Compound, Symmetry, Case, Functional, Remark, Result
reaction Hf(N(CH3)2)3(NH2)* → Hf(HN(CH3)2)(N(CH3)2)2(NH)* on Hf/N-terminated HfN(100), -, -, rev-vdW-DF2, this method puts whole depositions too far uphill, reaction energy at infinite separation of the adsorbed species 0.46 eV
"hydroxylated α-cristobalite SiO2(101) (single silanols, 4.9 OH/nm²)", -, "band of the O-H stretch of weakly hydrogen-bonded OH bonded to Si (the lower in wavenumber of 2 such; one mode per cell) at the reacting site before the step O-SiMe3* + AlMe2(OiPr) → O-AlMe(OiPr)* + SiMe4 (earlier: SiMe3(NMe2) binds at O-H and loses NMe2 as HNMe2), 1.6 nm² per periodic cell", GGA-PBEsol, -, average length of the bonds undergoing the stretching vibration 0.985 angstrom
adsorbate-free Ru(0001), -, "C atom (bonded to H and 2 C, and to Ru of the surface; one of 4 alike) of intact adsorbed CpH, θ = 0.99 nm⁻²", RPBE ΔSCF on r2SCAN+rVV10 geometries, "its lab check passed, but had no case like this", C 1s core-level binding energy relative to EF (calibrated against one experimental peak) 284.02 eV
reaction SiH3N(CH3)2* → N(CH3)2* + SiH3* on Ru/Si-terminated CsCl-type RuSi(110) precovered with 6.2 CO per nm², -, slab cell with a surface area of 0.97 nm², harmonic transition-state theory on r2SCAN+rVV10//rev-vdW-DF2, "the same calculation in rev-vdW-DF2 missed its lab check on clean surfaces' barriers; the surface itself rearranges; no saddle was found on the path; may be too fast, as any rise to the separated fragments isn't counted", "base-10 logarithm of the reaction probability per incident gas molecule at 300 °C, if not blocked by the layer 0.0"
reactant complex of the gas-phase abstraction Ir(acac)(cod) + CH3 → Ir(cyclo[CH2CH2CHCHCH2CHCHCH])(acac) + CH4, -, "doublet; acac: acetylacetonate, cod: 1,5-cyclooctadiene", ωB97X-D3(BJ), -, C-H internuclear distance for the bond broken in going from reactants to products 1.10 angstrom; carbon-hydrogen bond order from Mayer analysis for the bond that the reaction breaks 0.94; carbon–hydrogen distance for the bond that the reaction forms 2.96 angstrom; MBO of the C–H bond that forms in the reaction 0.00
(2×1)-reconstructed silicon (100) surface with one bromine atom bonded to each dimer atom, -, "one impact of a neutral 25 eV Br atom, vertical incidence, aimed 0.1 Å from the highest Si, line passing 0.77 Å from an Br at z = +2.1 Å and 0.10 Å from an Si at z = 0 (z up from the top), slab 0 K, at the projectile's peak force", r2SCAN meta-GGA, "not checked against measurements; one trajectory, not a mean", potential energy relative to the slab at rest and the projectile at infinity 10.21 eV
Sb substituting for one Ni atom at a depth of 5.0 Å in Ni/Si-terminated NiSi(010), -, c > a > b cell setting, rev-vdW-DF2, -, h_Sb above the clean-surface top atomic plane -4.83 angstrom; off-centre displacement of the antimony atom 0.17 angstrom; r(Sb–nearest Si) 2.57 angstrom; r(Sb–nearest Ni) 2.65 angstrom; net charge on antimony (Bader partitioning) 0.07 e; max. host atom displacement 0.49 angstrom
monoclinic (P21/c) Hf0.5Zr0.5O2 with Sr on 6.25% of the cation sites and Ta on 12.5% of the cation sites, -, "stress-free, one quasi-random Hf13Zr13Ta4Sr2O64 cell", r2SCAN+rVV10, -, angle between the a and c axes of the monoclinic cell (β) 99.0 deg; volume per cation site 34.87 Å^3
a-In–Ga–Zn–O with cation ratio In:Ga:Zn = 5:1:6, -, "O atom (bonded to 1 In and 3 Zn; 2.94 Å from the defect) at an O vacancy with one H 3.7 Å away (charge -1; as H on metal; the missing O was bonded to 2 In and 2 Zn; the metals nearest to the vacant site are Zn at 1.8 Å, In at 2.0 Å, Zn at 2.3 Å, In at 2.7 Å and In at 3.4 Å)", r2SCAN meta-GGA, "such values missed their lab check; a learned potential made the glass; it may ionize in a larger cell; metals trap two of the electrons, and in HSE06 such forms are almost never as stable as charge +1", ¹⁷O quadrupolar coupling constant C_Q -2.02 MHz; asymmetry parameter η of the electric field gradient tensor 0.80
"GaP:O (F-43m, N_O = 7.7×10²⁰ cm⁻³, 3.12% of P sites)", -, "periodically repeated neutral dopants, lattice constants fixed at the undoped r2SCAN values, no SOC", r2SCAN meta-GGA, not checked against measurements, "conduction band velocity normalized to the undoped band's at the level one electron per dopant would reach (corrected for the dopant array's band folding) 0.86; spectral weight of the unfolded conduction band at the hypothetical EF for n = N_dopant 84 %; oxygen admixture in the conduction band at the level reached if each dopant gave one electron 2.1 %; contribution of the replaced host atom to the conduction band before doping, at the Fermi level for one electron per dopant 1.2 %"
"indium gallium oxide (amorphous, 1 In per 1 Ga)", -, "O atom (bonded to 1 In and 3 Ga at 1.93 to 2.25 Å), undefected host, quenched structure no. 6", HSE06 on r2SCAN geometries, such values missed their lab check; a learned potential made the glass, ¹⁷O quadrupolar coupling constant C_Q -3.15 MHz
AlN, -, "Y atom occupying an Al lattice site neighboring a native N interstitial, Q = +1, S = 1, ~C1", HSE06 hybrid DFT, such values missed their lab check; not corrected for spin contamination, spin-spin dipolar zero-field splitting parameter D 22568 MHz; spin-spin ZFS parameter abs(ESS) 221 MHz
"O-site vacancy in amorphous quaternary In–Ga–Zn–O, In:Ga:Zn = 3:2:1", -, realization no. 6 of the 174-atom cell, DD-PBE0 + transition-state theory with r2SCAN prefactors, a learned potential made the glass; not checked against measurements; corrected for the glass's own relaxation, base-10 logarithm of the defect diffusivity in cm²/s at 100 °C in the +2 charge state -23.4; base-10 logarithm of the defect diffusivity in cm²/s at 200 °C in the +2 charge state -18.3; base-10 logarithm of the defect diffusivity in cm²/s at 300 °C in the +2 charge state -14.9; base-10 logarithm of the defect diffusivity in cm²/s at 400 °C in the +2 charge state -12.5
B-Nb2O5, C2/c, "interstitial W, in the growth that favours it most, with chemical potentials relative to the elements of -0.05 eV for W", r2SCAN with HSE06 band edges, a lower state may be missing; the guest may have taken a host atom's site; not checked against measurements, formation energy at the VBM for charge state +4 -11.98 eV
As2Se3 in the amorphous state, -, "reaction As-As + H2 → As-H + H-As of one molecule with one As-As bond, at one 2.54 Å bond picked for a low product, with the attacked As bonded to 2 Se and 1 As, and the leaving As to 2 Se and 1 As at angles of 84° and 114° to the bond", rev-vdW-DF2 on r2SCAN+rVV10 geometries, "barely checked against measurements; a learned potential made the glass; probably about 0.2 eV too low, to judge by coupled cluster on molecules; a higher saddle may lie on the way", E(TS) − E(free molecule) − E(empty glass) 1.62 eV; E_act with respect to the molecule's most favorable state next to the bond 1.58 eV
SrTiO3 in the amorphous state, -, "reaction Sr-O + HF → Sr-F + H-O of one molecule with one Sr-O bond, at one 2.54 Å bond picked for a low product, with the attacked Sr bonded to 7 O, and the leaving O to 1 Ti and 3 Sr at angles of 100°, 104° and 146° to the bond, before the molecule comes", r2SCAN+rVV10, a learned potential made the glass, Bader charge on the attacked Sr atom 1.62 e; Bader effective charge of the departing O atom -1.28 e
"indium gallium oxide (amorphous, 1 In per 5 Ga)", -, "H atom (of a hydroxyl; nearest O at 0.986 and 1.62 Å; its O has Ga at 1.86 Å (which has 4 O), In at 2.11 Å (6 O)) at interstitial H (charge -1; as a hydroxyl; nearest metals Ga at 2.2 Å, Ga at 2.4 Å, In at 2.7 Å, In at 3.0 Å and Ga at 3.2 Å)", HSE06 on r2SCAN geometries, "such values missed their lab check, which had only other elements; a learned potential made the glass; metals trap two of the electrons, and in HSE06 such forms are almost never as stable as charge +1; includes a lasting rearrangement of the glass", ²H QCC (C_Q) 0.224 MHz; asymmetry parameter η of the electric field gradient tensor 0.05
ordered Hf0.5Zr0.5O2, "Pc, #7", "Si atom occupying a Hf lattice site neighboring an O-site vacancy, at an O site coordinated by 2 Hf and 1 Zr (mean distance 2.11 Å), magnetic moment 1 μB in charge state +1 and 0 μB in charge state 0, metastable configuration in charge state +1", HSE06 hybrid DFT, it has rearranged away from the named sites; one charge is never the lowest (negative U); such values missed their lab check, 0 K emission peak width (FWHM) for capture of a CBM electron by the +1 charge state 0.55 eV
amorphous In-Ga-Zn oxide (In:Ga:Zn = 3:1:2), -, "In atom (bonded to 5 O; to 6 O without the defect; 2.59 Å from the defect) at an O vacancy (charge +2; the missing O was bonded to 4 In; nearest metals In at 2.3 Å, In at 2.4 Å, In at 2.5 Å, In at 2.6 Å and Ga at 3.5 Å)", HSE06 on r2SCAN geometries, "such values missed their lab check, which had only other elements; a learned potential made the glass", ¹¹⁵In nuclear quadrupole coupling constant (C_Q) 225 MHz
otherwise H-terminated Si(001)-(2×1), -, "reaction CH3* + H* → CH4(g) (recombinative desorption) at facing atoms of two dimer rows (Si-CH3 and Ge-H), A_cell = 2.36 nm²", transition-state theory on rev-vdW-DF2//r2SCAN+rVV10, r2SCAN+rVV10 missed its lab check on barriers, common logarithm of the barrier-crossing rate coefficient in s⁻¹ at 400 °C -5.2; common logarithm of the barrier-crossing rate coefficient in s⁻¹ at 600 °C -1.0; common logarithm of the barrier-crossing rate coefficient in s⁻¹ at 800 °C 1.6; common logarithm of the barrier-crossing rate coefficient in s⁻¹ at 1000 °C 3.3
Ti, "P63/mmc, #194", "suspended (0001)-oriented film, 3.94 nm in thickness,, 17-atomic-layer-thick film", RPBE on rescaled r2SCAN geometries, this method missed its lab check on elements' work functions, electron work function 3.98 eV
HfAl2O5 in the amorphous state, -, "one N2 molecule, at one cell's bottleneck, in a ring of 4 Al, 1 Hf and 5 O atoms, centred 1.92 Å from the nearest atom of the undisturbed glass, closest contact N to Hf 2.29 Å", r2SCAN+rVV10, "a learned potential made the glass; for the intact gas, which may also react with the glass", "hop length d over the migration barrier 5.1 angstrom; net displacement of the most displaced host atom in the barrier-crossing event 1.1 angstrom; single-hop migration barrier from the shallower site (coarser settings) 1.04 eV; hopping barrier for that one jump from its deeper minimum, using coarser settings 1.59 eV"
amorphous In-Ga-Zn oxide (In:Ga:Zn = 2:1:3), -, "O atom (bonded to 1 In and 3 Zn at 2.02 to 2.26 Å), defect-free, quenched sample 5", HSE06 on r2SCAN geometries, such values missed their lab check; a learned potential made the glass, ¹⁷O quadrupolar coupling constant C_Q 2.57 MHz
hydroxylated m-HfO2(-111) (2.3 terminal OH and 2.3 μ-OH per nm²), -, "band of the symmetric S-O stretch of O bonded to Hf and S (mixed with the skeletal bend at S bonded to C and three O; one mode per cell) at the reacting site after the step OH* + MeSO3H → O3SMe* + H2O, 1.3 nm² per periodic cell", rev-vdW-DF2, such values missed their lab check in r2SCAN+rVV10; the product may have lower forms, harmonic frequency 987 cm-1